DFT results

We ran DFT-PBEsol on rhombohedral TiRu2Al (R-3m) (on the lattice of MnRu2Al) and found that its mean density of states in a window of roughly ±0.4 eV centred on EF is 0.765 states/eV per atom and its Γ-point frequency of the computational cell's topmost phonon branch is 370.8 cm-1.
When orthorhombic CaMnRhAsP (Imm2) is calculated with DFT-r2SCAN, the mean density of states in a window of roughly ±0.4 eV centred on EF is 0.480 states/eV per atom, the Γ-point frequency of the computational cell's topmost phonon branch is 427.3 cm-1 and the excess enthalpy over a mechanical mixture of I-4m2 CaMnRhP2 and I-4m2 CaMnRhAs2 is -2.952 meV atom⁻¹.
We ran DFT-PBEsol on BaMgCu (P4/nmm) and found that its mean density of states in a window of roughly ±0.4 eV centred on EF is 0.733 states/eV per atom.
We ran AM05 on monoclinic YSc5Se3S3 (Cm) and found that its mean density of states in a window of roughly ±0.4 eV centred on EF is 0.353 states/eV per atom.
When Ba2Sr2ZnAu (P-4m2) is calculated with DFT-PBEsol, the mean density of states in a window of roughly ±0.4 eV centred on EF is 1.147 states/eV per atom, the Γ-point frequency of the computational cell's topmost phonon branch is 106.8 cm-1 and the excess enthalpy over a mechanical mixture of P4/mmm Sr4ZnAu and P4/mmm Ba4ZnAu is 0.451 meV atom⁻¹.
We ran DFT-r2SCAN on magnetite (Fe3O4) (Fd-3m) (at 15 GPa) and found that its mean density of states in a window of roughly ±0.4 eV centred on EF is 0.424 states/eV per atom and its spin polarization near the Fermi level is -98.64 %.
We ran DFT-PBEsol on tetragonal Sc3In2Ga (P4/mmm) and found that its mean density of states in a window of roughly ±0.4 eV centred on EF is 0.830 states/eV per atom.
We ran AM05 on trigonal SnGe7C4 (P3m1) (-0.5% uniaxial strain along [11-20]) and found that its mean density of states in a window of roughly ±0.4 eV centred on EF is 0.144 states/eV per atom.